At the HSE06 (relaxed in HSE06) level, substitutional N at the O site in amorphous InGaZnO₄ (site: O, original bonds: O–Ga 1.83 Å, O–Ga 1.85 Å, O–Zn 1.96 Å) (remark: a learned potential made the glass; not checked against measurements, and a related check on crystals missed; one site in one model) shows a donor ionization energy (+/0) of 1.38 eV, a charge-state transition level (0/-) under the CBM of 0.58 eV, a charge-state transition level (+/-) referenced to the VBM of 1.65 eV, a charge-state transition level (+/0) referenced to the VBM of 1.25 eV and an acceptor ionization energy (0/-) of 2.05 eV.
At the r2SCAN+rVV10 level, the reaction [C2H3O2]* + WCl5 → Cl* + [C2H3O2]WCl4 at a full inhibitor layer of acetic acid (bound by AcOH + NH2* → C2H3O2* + NH3; 4.3 per nm²), less one molecule per cell, on amorphous Si₃N₄ with 4.3 NH₂ and 4.3 NH per 100 Å² of surface (surface cell area 1.16 nm²) (remark: not checked against measurements; its edge-sharing tetrahedra may be unusually reactive; one patch of a glass that a learned potential made; the slab has a lower form) shows an ETS − E(separated reactants) of 0.82 eV, an activation energy from the adsorbed state of 2.15 eV, a ΔE, separated reactants → adsorbed products of -0.56 eV and a ΔE_rxn (separated reactants → separated products) of -0.25 eV.
At the LAK + Landauer transport level, the Σ3 (110) twist grain boundary in fcc Rh (remark: the same calculation in r2SCAN missed its lab check) shows an AR of 0.415 fΩ m², a mean electron reflectivity of 49.3 % and a conductance per area from the Landauer formula of 1.188 ×10¹⁵ S/m².
At the rev-vdW-DF2//r2SCAN+rVV10 level, the reaction Ru(chd)(CO)3 → C9H7O3Ru* + H* (by C-H scission, on the surface's metal atoms; Ru(chd)(CO)3 = tricarbonyl(1,3-cyclohexadiene)ruthenium) at a full inhibitor layer of butylphosphonic acid (bound by BuPO3H2 → PC4H10O3* + ½ H2; 5.6 per nm²), less one molecule per cell, on pristine TiN(100) (surface cell area 1.78 nm²) (remark: not checked against measurements; from a constrained structure, not a true saddle) shows an ETS − E(separated reactants) of 3.40 eV, an activation energy from the adsorbed state of 3.87 eV and an ETS(inhibited) − ETS(uninhibited), each at its best site of 3.26 eV.
According to rev-vdW-DF2, the reaction Ru(PhEt)(chd)* → Ru(PhEt)* + chd* on Ru(0001) precovered with 7.5 NH per nm² (1.59 nm² cell, PhEt: ethylbenzene, chd: 1,3-cyclohexadiene) (remark: this method missed its lab check on clean surfaces' barriers; the clean surface's value is doubtful; DFT didn't follow the whole path; it binds differently on the clean surface) has a change in transition-state energy from the clean surface, with both energies relative to the gas of 1.37 eV.
At the harmonic transition-state theory on RPBE//rev-vdW-DF2 level, the reaction Co(iPr-dad)* → Co* + iPr-dad* on Al/Co-terminated CoAl(110) (iPr-dad: 1,4-diisopropyl-1,4-diazabutadiene) (remark: the program warned about an electronic state; DFT didn't follow the whole path) shows a 200 °C forward rate constant, log10(k/s⁻¹) of 3.9, a 300 °C forward rate constant, log10(k/s⁻¹) of 5.6 and a 400 °C forward rate constant, log10(k/s⁻¹) of 6.7.
At the rev-vdW-DF2//r2SCAN+rVV10 level, a neutral In atom on Ga's site in clean GaAs(110) surface (1.35 nm² supercell) (remark: r2SCAN+rVV10 missed its lab check) shows an E(top layer) − E(layer 6) of -0.22 eV, an energy change on moving the atom from the sixth layer to the second layer of -0.13 eV, an E_seg (layer 6 → layer 3), negative if favorable of -0.01 eV and a ΔE_seg (L6 → L4), <0 favourable of -0.01 eV.
At the r2SCAN+rVV10 level, Pd3 cluster adsorbed on the bare WC(0001) surface with W termination (most stable cluster geometry obtained, surface reaction not included) (remark: this method missed its lab check; this method wrongly makes the bulk metal magnetic) shows an energy per atom relative to the bulk metal of -0.52 eV.
At the r2SCAN ΔSCF on r2SCAN+rVV10 geometries level, a surface O atom (bonded to H and Si, and to Hf of the adsorbate; level with the adsorbate-free surface's top heavy atom; one of 2 alike) beside the adsorbed product of the step O-H* + HfCl4 → O-HfCl3* + HCl on OH/4H-SiC(0001) (1 OH on every top-layer Si) (adsorption density 1.02 nm⁻²) (remark: its lab check passed, but had no case like this; an idealized termination; the product may have lower forms) shows an O 1s binding energy (referenced to the vacuum level of the adsorbate-free surface, calibrated to one measured line) of 537.60 eV.
At the rev-vdW-DF2 level, CCHC on Al-terminated Al₃Ti(110) (remark: this method missed its lab check) shows a formation energy ΔEf with respect to gaseous CH₄ and H₂ of 4.02 eV.
According to transition-state theory on r2SCAN+rVV10 (no better than guessing on published processes), the initial uptake of MoCl5 after the inhibitor thiophene (100 Pa; a full layer wherever it stays) on clean W(110) vs. a-Si₃N₄ bearing 4.3 NH₂/nm² and 4.3 NH/nm² (precursor pressure at the surface 10 Pa) (remark: this method missed its lab check on sticking probabilities; first steps on ideal surfaces, not a film's selectivity; one patch of a glass that a learned potential made; the slab has a lower form; this approach missed its lab check on selectivity; uptake on Si3N4 may be too high; uptake on W(110) is rough) has an orders of magnitude by which uptake on W(110) is faster than on Si₃N₄ at 250 °C of 0.0.
At the rev-vdW-DF2 level, Ge in place of one W atom 1.2 Å below the Si-terminated tetragonal WSi2(112) surface (Ge relaxes off the site) (remark: this method missed its lab check on pure metals; a host atom moved far off its site; metastable, as the impurity lies lower away from the site) shows a Ge_W defect formation energy with chemical potentials from solid Ge and solid W of 2.47 eV and a ΔE_seg (this site minus the equivalent site at 5.1 Å depth) of -1.45 eV.